Simulation summary

1. bare monoclinic HfO2(001), surface Hf atom (bonded to 7 O; 1.2 Å below the adsorbate-free surface's top heavy atom) beside reacted F2 (split into 2 × F (on Hf)), coverage 0.95 per nm²: PBEsol ΔSCF on r²SCAN+rVV10 geometries (remark: its lab check passed, but had no case like this; the surface is metastable, as it has a lower form; other products may be lower; less sure for a transition metal in a compound) core-level Hf 4f7/2 binding-energy shift (relative to the substrate's own line) -0.10 eV